Computed values

DFT (PBEsol) gives a 2-atom In cluster on α-cristobalite SiO2(101) with 2.4 OSiMe3 and 2.4 OH per nm² (lowest form found, unreacted with the surface) (remark: the same calculation in r2SCAN+rVV10 missed its lab check; an atom lies within the surface; includes the cost of raising sunken adatoms to the surface) a binding energy per atom against isolated adatoms (positive if bound) of 0.36 eV and an energy to detach one atom as an isolated adatom of 0.72 eV.
rev-vdW-DF2 gives a 6-atom Fe cluster on bare Si(100), with buckled dimers (p(2×2)) (lowest form found, unreacted with the surface) (remark: the same calculation in r2SCAN+rVV10 missed its lab check; an atom lies within the surface; the lowest form lies wholly beneath the top layer; the intact adatom is only metastable; a larger cell may hold a lower, longer shape; a cluster reacted with the surface in this method; its magnetic state differs between methods; the flat form isn't level) a binding energy per atom against isolated adatoms (positive if bound) of 0.70 eV.
rev-vdW-DF2 predicts that a 5-atom Re cluster on bare β-Si3N4(0001) (lowest form found, unreacted with the surface) (remark: the same calculation in r2SCAN+rVV10 missed its lab check; the surface is metastable, as it has a lower form; the flat form isn't level) has a binding energy per atom against isolated adatoms (positive if bound) of 0.65 eV, an energy to detach one atom as an isolated adatom of -0.13 eV, an energy per atom relative to the bulk metal of 1.74 eV and a binding energy per atom against free atoms (positive if bound) of 6.34 eV.